Computed values

β-iron tetraphosphide by r²SCAN → m$_{e}$* (DOS) 1.5 m₀, electron effective density of states (Nc) at room temperature 4.6e+19 cm⁻³, energy difference between the first and second conduction bands 0.01 eV, valence-band hole effective mass 0.98 m₀, m$_{h}$* (DOS) 2.9 m₀, effective density of states in the valence band at room temperature 1.3e+20 cm⁻³
monoclinic Cs$_{3}$CeNd$_{2}$S$_{6}$ [C2/m] by r²SCAN+rVV10 → m$_{e}$* (DOS) 0.92 m₀, electron effective density of states (Nc) at room temperature 2.2e+19 cm⁻³, energy separation to the next conduction band of the same spin 0.32 eV, exchange splitting between the conduction band minima of the two spin channels 0.04 eV, m$_{h}$* (DOS) 19 m₀, effective density of states in the valence band at room temperature 2e+21 cm⁻³
monoclinic LiCo(SO$_{4}$)(OH) [P2$_{1}$/c] by r²SCAN+U → m$_{e}$* (DOS) 24 m₀, electron effective density of states (Nc) at room temperature 2.9e+21 cm⁻³, energy separation to the next conduction band of the same spin 0.04 eV, valence-band hole effective mass 7.5 m₀, m$_{h}$* (DOS) 10 m₀, effective density of states in the valence band at room temperature 8e+20 cm⁻³
monoclinic Li$_{5}$GeP$_{3}$ [P2$_{1}$/c] by r²SCAN → m$_{e}$* (DOS) 2.0 m₀, electron effective density of states (Nc) at room temperature 7.1e+19 cm⁻³, energy difference between the first and second conduction bands 0.00 eV, valence-band hole effective mass 0.76 m₀, m$_{h}$* (DOS) 1.1 m₀, effective density of states in the valence band at room temperature 2.8e+19 cm⁻³
CrMoF6 [R-3] by r²SCAN+U → m$_{e}$* (DOS) 6.1 m₀, electron effective density of states (Nc) at room temperature 3.8e+20 cm⁻³, energy separation to the next conduction band of the same spin 0.00 eV, exchange splitting between the conduction band minima of the two spin channels 0.74 eV, valence-band hole effective mass 12 m₀, m$_{h}$* (DOS) 14 m₀
triclinic C$_{12}$H$_{28}$Cl$_{2}$CuN$_{4}$O$_{10}$ [P-1] by r²SCAN+rVV10 → m$_{e}$* (DOS) 17 m₀, electron effective density of states (Nc) at room temperature 1.8e+21 cm⁻³, energy separation to the next conduction band of the same spin 2.85 eV, exchange splitting between the conduction band minima of the two spin channels 2.83 eV, m$_{h}$* (DOS) 16 m₀, effective density of states in the valence band at room temperature 1.7e+21 cm⁻³
tetragonal BaCu$_{2}$O$_{4}$ [I4$_{1}$/a] by r²SCAN → m$_{e}$* (DOS) 24 m₀, electron effective density of states (Nc) at room temperature 2.9e+21 cm⁻³, energy difference between the first and second conduction bands 0.00 eV, valence-band hole effective mass 7.3 m₀, m$_{h}$* (DOS) 21 m₀, effective density of states in the valence band at room temperature 2.4e+21 cm⁻³
orthorhombic KNbTeO$_{6}$ [Ima2] by r²SCAN → m$_{e}$* (DOS) 1.3 m₀, electron effective density of states (Nc) at room temperature 3.7e+19 cm⁻³, energy difference between the first and second conduction bands 1.31 eV, valence-band hole effective mass 2.8 m₀, m$_{h}$* (DOS) 4.8 m₀, effective density of states in the valence band at room temperature 2.7e+20 cm⁻³
Ba4CdRe2O12 [R3m] by r²SCAN → m$_{e}$* (DOS) 6.6 m₀, electron effective density of states (Nc) at room temperature 4.2e+20 cm⁻³, energy difference between the first and second conduction bands 0.04 eV, valence-band hole effective mass 8.0 m₀, m$_{h}$* (DOS) 15 m₀, effective density of states in the valence band at room temperature 1.4e+21 cm⁻³
monoclinic Mg$_{2}$PdH$_{4}$ [C2/c] by r²SCAN → m$_{e}$* (DOS) 1.1 m₀, electron effective density of states (Nc) at room temperature 3e+19 cm⁻³, energy difference between the first and second conduction bands 0.34 eV, valence-band hole effective mass 0.85 m₀, m$_{h}$* (DOS) 2.9 m₀, effective density of states in the valence band at room temperature 1.2e+20 cm⁻³
tetragonal Ba$_{3}$SrBr$_{8}$ [I4/mmm] by r²SCAN+rVV10 → m$_{e}$* (DOS) 0.71 m₀, electron effective density of states (Nc) at room temperature 1.5e+19 cm⁻³, energy difference between the first and second conduction bands 0.29 eV, valence-band hole effective mass 1.0 m₀, m$_{h}$* (DOS) 3.3 m₀, effective density of states in the valence band at room temperature 1.5e+20 cm⁻³
orthorhombic indium fluoride [Cmcm] by r²SCAN → m$_{e}$* (DOS) 0.53 m₀, electron effective density of states (Nc) at room temperature 9.6e+18 cm⁻³, energy difference between the first and second conduction bands 2.17 eV, valence-band hole effective mass 3.4 m₀, m$_{h}$* (DOS) 9.1 m₀, effective density of states in the valence band at room temperature 6.8e+20 cm⁻³
IrSiS [P21] by r²SCAN → m$_{e}$* (DOS) 2.0 m₀, electron effective density of states (Nc) at room temperature 7.3e+19 cm⁻³, energy difference between the first and second conduction bands 0.16 eV, valence-band hole effective mass 0.62 m₀, m$_{h}$* (DOS) 2.8 m₀, effective density of states in the valence band at room temperature 1.2e+20 cm⁻³
Na7O2(PO4) [Ibam] by r²SCAN → m$_{e}$* (DOS) 0.46 m₀, electron effective density of states (Nc) at room temperature 7.7e+18 cm⁻³, energy difference between the first and second conduction bands 2.24 eV, valence-band hole effective mass 16 m₀, m$_{h}$* (DOS) 19 m₀, effective density of states in the valence band at room temperature 2.1e+21 cm⁻³
cubic Ba$_{2}$LaSbO$_{6}$ [Fm-3m] by r²SCAN → m$_{e}$* (DOS) 1.0 m₀, electron effective density of states (Nc) at room temperature 2.7e+19 cm⁻³, energy difference between the first and second conduction bands 0.00 eV, valence-band hole effective mass 2.5 m₀, m$_{h}$* (DOS) 8.4 m₀, effective density of states in the valence band at room temperature 6.1e+20 cm⁻³
triclinic C$_{11}$H$_{13}$ClN$_{2}$O [P-1] by r²SCAN+rVV10 → m$_{e}$* (DOS) 8.5 m₀, electron effective density of states (Nc) at room temperature 6.2e+20 cm⁻³, energy difference between the first and second conduction bands 0.27 eV, valence-band hole effective mass 9.1 m₀, m$_{h}$* (DOS) 7.3 m₀, effective density of states in the valence band at room temperature 5e+20 cm⁻³
orthorhombic Sr$_{3}$SbP [Pnma] by r²SCAN+rVV10 → m$_{e}$* (DOS) 0.26 m₀, electron effective density of states (Nc) at room temperature 3.3e+18 cm⁻³, energy difference between the first and second conduction bands 0.15 eV, valence-band hole effective mass 1.3 m₀, m$_{h}$* (DOS) 1.3 m₀, effective density of states in the valence band at room temperature 3.7e+19 cm⁻³
K2UAs2O9 [Pmmn] by r²SCAN → m$_{e}$* (DOS) 36 m₀, electron effective density of states (Nc) at room temperature 5.5e+21 cm⁻³, energy difference between the first and second conduction bands 0.00 eV, valence-band hole effective mass 11 m₀, m$_{h}$* (DOS) 6.3 m₀, effective density of states in the valence band at room temperature 4e+20 cm⁻³
rhombohedral CsEr$_{6}$CI$_{12}$ [R-3] by r²SCAN+rVV10 → m$_{e}$* (DOS) 4.1 m₀, electron effective density of states (Nc) at room temperature 2.1e+20 cm⁻³, energy separation to the next conduction band of the same spin 0.00 eV, valence-band hole effective mass 7.8 m₀, m$_{h}$* (DOS) 11 m₀, effective density of states in the valence band at room temperature 8.6e+20 cm⁻³
Cs3LiMg2Cl8 [P-3m1] by r²SCAN+rVV10 → m$_{e}$* (DOS) 0.44 m₀, electron effective density of states (Nc) at room temperature 7.2e+18 cm⁻³, energy difference between the first and second conduction bands 1.14 eV, valence-band hole effective mass 15 m₀, m$_{h}$* (DOS) 18 m₀, effective density of states in the valence band at room temperature 2e+21 cm⁻³
rhombohedral chromium(III) sulfate [R-3] by r²SCAN+U → m$_{e}$* (DOS) 11 m₀, electron effective density of states (Nc) at room temperature 8.8e+20 cm⁻³, energy separation to the next conduction band of the same spin 0.00 eV, valence-band hole effective mass 14 m₀, m$_{h}$* (DOS) 13 m₀, effective density of states in the valence band at room temperature 1.2e+21 cm⁻³
monoclinic Li$_{3}$Mn$_{4}$O$_{8}$ [C2/m] by r²SCAN+U → m$_{e}$* (DOS) 4.2 m₀, electron effective density of states (Nc) at room temperature 2.2e+20 cm⁻³, energy separation to the next conduction band of the same spin 0.47 eV, exchange splitting between the conduction band minima of the two spin channels 0.00 eV, valence-band hole effective mass 3.5 m₀, m$_{h}$* (DOS) 3.8 m₀
monoclinic Rb$_{3}$UPu$_{2}$S$_{6}$ [C2/m] by r²SCAN+rVV10 → m$_{e}$* (DOS) 5.2 m₀, electron effective density of states (Nc) at room temperature 3e+20 cm⁻³, energy separation to the next conduction band of the same spin 0.05 eV, exchange splitting between the conduction band minima of the two spin channels 0.73 eV, valence-band hole effective mass 4.5 m₀, m$_{h}$* (DOS) 7.2 m₀
monoclinic K$_{2}$NaRuCl$_{6}$ [C2/m] by r²SCAN+rVV10 → m$_{e}$* (DOS) 2.5 m₀, electron effective density of states (Nc) at room temperature 1e+20 cm⁻³, energy separation to the next conduction band of the same spin 1.60 eV, exchange splitting between the conduction band minima of the two spin channels 1.15 eV, valence-band hole effective mass 3.5 m₀, m$_{h}$* (DOS) 2.4 m₀